First-principles data

Q: What does r2SCAN give for Na$_3$Bi$_2$O$_6$ (P2/c)?
A: The modulus of rigidity is 31 GPa and the E is 81 GPa.

Q: What does r2SCAN give for Li$_3$V(SO$_4$)$_3$ (P$\bar{1}$)?
A: The modulus of rigidity is 22 GPa and the E is 48 GPa.

Task: estimate the r2SCAN+rVV10 result for BiZnHf2Ti3NbO16 (P-1).
Answer: modulus of rigidity 70 GPa and E 182 GPa

Q: What does r2SCAN give for Pr$_6$Dy$_9$H$_4$O$_{15}$F$_{11}$ (Cm)?
A: The modulus of rigidity is 65 GPa and the E is 169 GPa.

Q: What does r2SCAN+U give for CuMg$_6$Ni$_{11}$O$_{18}$ (P1)?
A: The modulus of rigidity is 111 GPa and the E is 281 GPa.

Q: What does r2SCAN give for Zr$_2$CoRu (Fm$\bar{3}$m)?
A: The modulus of rigidity is 70 GPa and the E is 183 GPa.

Task: estimate the r2SCAN result for Sc$_2$GeC (P6$_3$/mmc).
Answer: modulus of rigidity 78 GPa and E 190 GPa

Task: estimate the r2SCAN result for K2TiN2 (Ibam).
Answer: modulus of rigidity 20 GPa and E 53 GPa

Task: estimate the r2SCAN+rVV10 result for MoSeI (F$\bar{4}$3m).
Answer: modulus of rigidity 38 GPa and E 93 GPa

Task: estimate the r2SCAN result for LuZnBe(PO$_4$)F$_4$ (I$\bar{4}$m2).
Answer: modulus of rigidity 54 GPa and E 143 GPa

Task: estimate the r2SCAN result for AcCoSi$_3$ (I4mm).
Answer: modulus of rigidity 69 GPa and E 172 GPa

Q: What does r2SCAN give for V$_3$TcMn$_2$ (Cmmm)?
A: The modulus of rigidity is 97 GPa and the E is 232 GPa.

Task: estimate the r2SCAN result for Y$_8$Al$_3$N$_6$ (P$\bar{3}$m1).
Answer: modulus of rigidity 89 GPa and E 216 GPa

Q: What does PBEsol give for Sc$_2$B$_3$C (P6/mmm)?
A: The modulus of rigidity is 224 GPa and the E is 500 GPa.

Task: estimate the r2SCAN+rVV10 result for Sc$_3$ZrSi$_3$Bi (Cmcm).
Answer: modulus of rigidity 52 GPa and E 131 GPa

Q: What does r2SCAN give for BeAl$_2$SnN$_4$ (Pmc2$_1$)?
A: The modulus of rigidity is 116 GPa and the E is 288 GPa.

Q: What does r2SCAN give for Pd$_8$CuSb$_2$ (Immm)?
A: The modulus of rigidity is 43 GPa and the E is 119 GPa.

Task: estimate the r2SCAN result for K$_2$InCr$_2$HfSe$_8$ (C2).
Answer: modulus of rigidity 14 GPa and E 37 GPa

Task: estimate the r2SCAN result for TaNbC (Pmc2$_1$).
Answer: modulus of rigidity 144 GPa and E 363 GPa

Task: estimate the r2SCAN result for FeNi$_2$Rh (P4/mmm).
Answer: modulus of rigidity 103 GPa and E 267 GPa

Task: estimate the r2SCAN result for NaLiTlMgSbSe$_4$ (R3m).
Answer: modulus of rigidity 20 GPa and E 51 GPa

Task: estimate the r2SCAN+rVV10 result for La$_5$Zn$_3$P$_3$O$_5$Br$_2$ (P4/nmm).
Answer: modulus of rigidity 40 GPa and E 98 GPa

Task: estimate the r2SCAN+rVV10 result for SrPdO$_3$ (Pnma).
Answer: modulus of rigidity 67 GPa and E 173 GPa

Q: What does r2SCAN give for NbRuSi$_2$ (Pnma)?
A: The modulus of rigidity is 119 GPa and the E is 302 GPa.